Computed values

Task: estimate the r²SCAN+rVV10 result for trigonal La₂O₃ (011̄1) grown on CaZnF₄ (001).
Answer: work of separation 1.20 J/m², shortest distance across 1.86 Å and interface dipole -0.941 eV

Task: estimate the HSE06 with r²SCAN's spin-orbit shift result for an arsenene/BiTeBr van der Waals heterostructure.
Answer: computed lower sheet's gap 1.41 eV and computed upper sheet's gap 2.12 eV

Q: What does r²SCAN+rVV10 give for Ta (110) grown on SrF₂ (111), coincidence cell 3 (remark: this method failed a lab check: work of separation)?
A: The work of separation is 0.695 J/m².

Task: estimate the r²SCAN with HSE06 band edges result for WSi₂/GaAs (110) (remark: this method failed a lab check: a barrier's change between two contacts on one III–V crystal; this method failed a lab check: a barrier's change between two nitrides or other such compounds on Si or Ge).
Answer: electron barrier 0.593 eV and hole barrier 0.633 eV
In the lab, WSi2 on GaAs shows a Schottky barrier for electrons of 0.7 eV (sputtered WSi2 under Ti-Pt-Au, ideality 1.4).

Q: What does r²SCAN+rVV10 give for Bi₂Ir₂O₇ (100) grown on Ag₂BaSnSe₄ (001) (remark: this method failed a lab check: work of separation)?
A: The work of separation is 0.838 J/m².

Task: estimate the DFT-r2SCAN result for Y3AlO6 in Cmc21.
Answer: density 4.96 g/cm³, energy above competing phases 15 meV/atom and cohesive energy 7.04 eV/atom

Task: estimate the r²SCAN+rVV10 with HSE06 band edges result for Fm-3m Pd(110) on P63/mmc AgAlO2(10-10) (remark: this method failed a lab check: a barrier's change between two metals on one substrate).
Answer: electron barrier 0.866 eV and hole barrier 2.01 eV

Q: What does r²SCAN+rVV10 give for Pnma SrSnO3(010) on Fm-3m CaS(100)?
A: The work of separation is 2.04 J/m², the shortest distance across is 2.40 Å and the interface dipole is -0.132 eV.